Calculations on the lithium-calcium pair (LiAl–CaAl) in wurtzite AlN [No. 186] (-2 charge state, S = 1/2, symmetry close to Cs) with r2SCAN on HSE06 geometries yield a total spin population on the Al atoms of 0.00 electrons, a total spin population on the Ca atoms of 0.04 electrons, a total spin population on the Li atoms of 0.00 electrons and a total spin population on the N atoms of 0.96 electrons.
Calculations on Zr on Al's site next to interstitial H in alpha-Al2O3 [R-3c] (charge -2, spin 1, about C3 symmetry) with r2SCAN on HSE06 geometries yield a total spin population on the Al atoms of 0.12 electrons, a total spin population on the H atoms of 0.13 electrons, a total spin population on the O atoms of 0.55 electrons and a total spin population on the Zr atoms of 1.20 electrons.